{"formula": "cyclo[C(CH2O)CHCHCHCH]* + * → cyclo[C(CH2)CHCHCHCH]* + O* over Ir(100)", "xc": "r²SCAN+rVV10//rev-vdW-DF2", "remark": "the same calculation in rev-vdW-DF2 missed its lab check; the barrier may be too low, as DFT didn't follow the whole path", "activation energy (Ea) relative to the adsorbed reactant state [eV]": 1.03}
{"formula": "adsorbed SiH2Cl2 → adsorbed SiH2Cl + adsorbed Cl on Co/Si-terminated CoSi(100) bearing 1.3 iPr-amd ligands per nm²", "case": "1.56 nm² cell, iPr-amd: N,N'-diisopropylacetamidinate", "xc": "optB88-vdW//rev-vdW-DF2", "remark": "the same calculation in rev-vdW-DF2 missed its lab check on clean surfaces' barriers; it may split as it lands; the barrier may be too high, as the path starts above the reactants' lowest state", "activation energy (Ea) relative to the adsorbed reactant state [eV]": 0.64}
{"formula": "CH3C(O)2CHC(CH3)O* → acac* + O* on the Pt(111) surface", "case": "acac: acetylacetonate", "xc": "optB88-vdW//rev-vdW-DF2", "remark": "the same calculation in rev-vdW-DF2 missed its lab check", "activation energy (Ea) relative to the adsorbed reactant state [eV]": 0.67}
{"formula": "scission of Mo(CO)6* into Mo(CO)5* and CO* on Si-terminated MoSi2 (112) in its tetragonal form, precovered with 4.8 H atoms per nm²", "case": "in-plane cell area 1.65 nm²", "xc": "rev-vdW-DF2", "remark": "this method missed its lab check on clean surfaces' barriers", "activation energy (Ea) relative to the adsorbed reactant state [eV]": 0.65}
{"formula": "reaction Co(iPr-dad)2* → Co(iPr-dad)* + iPr-dad* on Si-terminated CoSi2(111) precovered with 5.4 Cl per nm²", "case": "1.49 nm² cell, iPr-dad: 1,4-diisopropyl-1,4-diazabutadiene", "xc": "RPBE//rev-vdW-DF2", "remark": "DFT didn't follow the whole path; the reactant is unbound in this method, so this means little", "activation energy (Ea) relative to the adsorbed reactant state [eV]": 1.89}
{"formula": "reaction Al(CH3)3* → Al(CH3)2* + CH3* on Al-terminated γ-TiAl(110) precovered with 6.6 I per nm²", "case": "in-plane cell area 1.37 nm²", "xc": "optB88-vdW//rev-vdW-DF2", "remark": "the same calculation in rev-vdW-DF2 missed its lab check on clean surfaces' barriers; the surface itself rearranges; the saddle has no imaginary mode on a rigid slab; the layer rearranges into a higher form than its reference, and a lower one may exist; may include a further rebuilding of the surface; getting through the layer probably has a higher barrier", "activation energy (Ea) relative to the adsorbed reactant state [eV]": 2.13}
{"formula": "reaction TiCpCl3* → Ti(cyclo[CCHCHCHCH])Cl3* + H* on Al-terminated Al3Ti(110) precovered with 7.1 CH3 per nm²", "case": "in-plane cell area 1.4 nm²", "xc": "r²SCAN+rVV10//rev-vdW-DF2", "remark": "the same calculation in rev-vdW-DF2 missed its lab check on clean surfaces' barriers; an adsorbed state may be short-lived; the layer has a lower arrangement that the search missed; the search may have missed a lower arrangement of the layer; the layer is metastable", "activation energy (Ea) relative to the adsorbed reactant state [eV]": 2.13}
{"formula": "splitting of surface-bound TaF5 into adsorbed TaF4 and one fluorine adatom on the aluminum-terminated (110) face of Al3Ta precovered with 2.9 iodine atoms per square nanometer", "case": "in-plane cell area 1.4 nm²", "xc": "optB88-vdW//rev-vdW-DF2", "remark": "the same calculation in rev-vdW-DF2 missed its lab check on clean surfaces' barriers; an adsorbed state may be short-lived", "activation energy (Ea) relative to the adsorbed reactant state [eV]": 0.07}
{"formula": "reaction SiC(CH3)(CHC(CH3)(O))(O)* → acac* + Si* on Rh(100)", "case": "acac: acetylacetonate", "xc": "optB88-vdW//rev-vdW-DF2", "remark": "the same calculation in rev-vdW-DF2 missed its lab check", "activation energy (Ea) relative to the adsorbed reactant state [eV]": 0.02}
{"formula": "reaction Al(CH3CH(CH2)CH3)3Cl* → Al(CH3CH(CH2)CH3)2Cl* + CH3CH(CH2)CH3* on Al/Cu-terminated η2-CuAl(001) (axes b < c < a)", "xc": "optB88-vdW//rev-vdW-DF2", "remark": "the same calculation in rev-vdW-DF2 missed its lab check", "activation energy (Ea) relative to the adsorbed reactant state [eV]": 0.72}
{"formula": "dissociation of Si3H8* into SiH3SiH2SiH2* and H* on the Si-terminated Mo3Si(110) surface precovered with 8.9 Si atoms/nm²", "case": "in-plane cell area 1.35 nm²", "xc": "r²SCAN+rVV10//rev-vdW-DF2", "remark": "the same calculation in rev-vdW-DF2 missed its lab check on clean surfaces' barriers", "activation energy (Ea) relative to the adsorbed reactant state [eV]": 0.37, "Ea,rev (from separately adsorbed products) [eV]": 1.47, "transition-state energy relative to the gas-phase reactant [eV]": -0.17}
{"formula": "dissociation of adsorbed OH into adsorbed H and O on the Al-terminated (110) surface of D0₂₃-type ZrAl3", "xc": "RPBE//rev-vdW-DF2", "activation energy (Ea) relative to the adsorbed reactant state [eV]": 1.10}
{"formula": "splitting of Zn(C2H5)2* into Zn(C2H5)* and C2H5* on the (110) face of molybdenum with preadsorbed chlorine at 8.0 × 10¹⁴ cm⁻²", "case": "in-plane cell area 1.12 nm²", "xc": "r²SCAN+rVV10//rev-vdW-DF2", "remark": "the same calculation in rev-vdW-DF2 missed its lab check on clean surfaces' barriers; the layer rearranges into a higher form than its reference, and a lower one may exist; the saddle has no imaginary mode on a rigid slab", "activation energy (Ea) relative to the adsorbed reactant state [eV]": 0.35}
{"formula": "reaction AlH(N(CH3)2)* → Al(N(CH3)2)* + H* on Al-terminated Ni2Al3(10-11)", "xc": "RPBE//rev-vdW-DF2", "remark": "an earlier saddle may be higher", "activation energy (Ea) relative to the adsorbed reactant state [eV]": 0.57}
{"formula": "scission of Si3H8* into SiH3SiH2* and SiH3* on Si-terminated WSi2 (112) in its tetragonal form, precovered with 14.5 F atoms per nm²", "case": "in-plane cell area 1.24 nm²", "xc": "RPBE//rev-vdW-DF2", "remark": "the surface itself rearranges; the layer rearranges into a lower form than its reference; the layer has a lower arrangement that the search missed; counts from the reactant's rearranged layer; may include a further rebuilding of the surface; a lower path may have been missed; only an estimate, as no saddle converged; the reactant is unbound in this method, so this means little", "activation energy (Ea) relative to the adsorbed reactant state [eV]": 3.67}
{"formula": "the reaction CHCHCCH* → C2H2* + CHC* on Al-terminated NiAl(100)", "xc": "r²SCAN+rVV10//rev-vdW-DF2", "remark": "the same calculation in rev-vdW-DF2 missed its lab check", "activation energy (Ea) relative to the adsorbed reactant state [eV]": 1.63}